DFT results

## atomic H on the Al-terminated θ-CuAl2(001) surface, 1.4 H atoms/nm², most stable site
BEEF-vdW on rescaled rev-vdW-DF2 geometries results
remark: the same calculation in rev-vdW-DF2 missed its lab check on pure metals
ΔE_H = E(H*) − E(*) − ½ E(H$_{2}$, gas): -0.01 eV

## atomic B on the Si-terminated NbSi2(10-12) surface, 1.0 B atoms/nm², most stable site
BEEF-vdW on rescaled rev-vdW-DF2 geometries results
remark: the same calculation in rev-vdW-DF2 missed its lab check on pure metals
E$_{ads}$(B) vs. BH$_{3}$(g) − 3/2 H$_{2}$(g) (exothermic if < 0): -1.01 eV

## InSb(110) surface without adsorbates, reaction As4(g) → As4* (adsorption of a growth species), cell cross-section 1.80 nm² parallel to the surface
ωB97M-V//r2SCAN+rVV10 results
remark: not checked against measurements
energy change on adsorption ΔE: -0.77 eV

## oxygen atom adsorbed on the Si termination of ZrSi$_{2}$(021), c < a < b, 1.6 O nm⁻², lowest-energy position
rev-vdW-DF2 results
remark: this method missed its lab check on pure metals
E$_{ads}$(O) vs. H$_{2}$O(g) − H$_{2}$(g) (exothermic if < 0): -1.54 eV

## one H2 molecule on free-standing graphene with a divacancy whose 4 rim atoms each carry one H
RPBE-D3(0) on r2SCAN+rVV10 geometries results
remark: r2SCAN+rVV10 missed its lab check on the few such cases measured
physisorption binding energy E$_{b}$ (negative for a bound state): -0.079 eV

## clean InP (111)A substrate with the (2×2) surface structure, reaction Sb2(g) → Sb2* (adsorption of a growth species), cell cross-section 1.80 nm² parallel to the surface
RPBE//r2SCAN+rVV10 results
remark: not checked against measurements
energy change on adsorption ΔE: -1.22 eV

## sulfur atom adsorbed on the Si termination of IrSi(011), with b < a < c, S loading of 1.3 atoms/nm², in its most stable site
RPBE on rescaled rev-vdW-DF2 geometries results
remark: the same calculation in rev-vdW-DF2 missed its lab check on pure metals
E$_{ads}$(S) vs. H$_{2}$S(g) − H$_{2}$(g) (exothermic if < 0): -0.72 eV

## lone HCl molecule on free-standing monolayer h-BN with a 13-atom three-ring hole centred on one B, each of its 9 rim atoms carrying one H
rev-vdW-DF2 on r2SCAN+rVV10 geometries results
remark: r2SCAN+rVV10 missed its lab check on the few such cases measured
physisorption binding energy E$_{b}$ (negative for a bound state): -0.252 eV